Simulation summary

Task: estimate the r2SCAN+rVV10 result for monoclinic (ClO2)BF4 (#9).
Answer: B-projected mean phonon frequency 883 cm⁻¹, Cl-projected mean phonon frequency 418 cm⁻¹, O-projected mean phonon frequency 444 cm⁻¹ and F-projected mean phonon frequency 346 cm⁻¹

Q: What does r2SCAN+rVV10 give for HgZnSe2 (P-4m2) (at 300 K)?
A: The a-axis lattice thermal conductivity is 1.7 W m-1 K-1, the b-axis lattice thermal conductivity is 1.7 W m-1 K-1 and the c-axis lattice thermal conductivity is 0.90 W m-1 K-1.

Task: estimate the r2SCAN+U result for orthorhombic BaNiO2 (#63) (for T = 600 K).
Answer: κL 3.0 W m-1 K-1, monoisotopic lattice thermal conductivity 3.0 W m-1 K-1, lattice thermal conductivity of a polycrystal with 100 nm grains 2.8 W m-1 K-1, lattice component of thermal diffusivity 1.2 mm²/s, constant-volume heat capacity 2.49 MJ/(m³ K) and anharmonic linewidth/frequency (heat-capacity-weighted, %) 4.9

Q: What does r2SCAN meta-GGA give for Cs4B9S9 (P-1)?
A: The largest ωLO among the polar modes is 1014 cm⁻¹.

Task: estimate the r2SCAN+rVV10 result for Sr2Ca2Bi2O (I4/mmm).
Answer: Sr-projected mean phonon frequency 105 cm⁻¹, Ca-projected mean phonon frequency 187 cm⁻¹, Bi-projected mean phonon frequency 76 cm⁻¹ and O-projected mean phonon frequency 277 cm⁻¹

Q: What does HSE06 with spin–orbit coupling give for holes in Ba5Bi2OSe (P4/mmm)?
A: The thermopower at 900 K for a doping level of 1e+18 cm⁻³ is 188 μV/K, the thermopower at 900 K for a doping level of 1e+19 cm⁻³ is 251 μV/K and the thermopower at 900 K for a doping level of 1e+20 cm⁻³ is 95 μV/K.

Q: What does r2SCAN+U give for monoclinic Sr2V3O9 (#9)?
A: The shortest V–O distance is 1.65 Å and the shortest Sr–O distance is 2.53 Å.

Task: estimate the r2SCAN with spin–orbit coupling result for holes in YbCd2Sb2 (P-3m1) (remark: The undoped crystal's own electrons and holes change the coefficient by 10 μV/K or more up to 10²¹ per cm³ at 300 K, up to 10²¹ at 600 K and up to 10²¹ at 900 K, and the second set's often at heavier doping and lower temperature too. Those values, of which some even have their sign reversed, hang on the overlap, and on giving electrons and holes the same relaxation time. r2SCAN can close a real gap).
Answer: thermopower at 600 K for a doping level of 1e+18 cm⁻³ -69 μV/K, thermopower at 600 K for a doping level of 1e+19 cm⁻³ -69 μV/K, thermopower at 600 K for a doping level of 1e+20 cm⁻³ -70 μV/K and thermopower at 600 K for a doping level of 1e+21 cm⁻³ -77 μV/K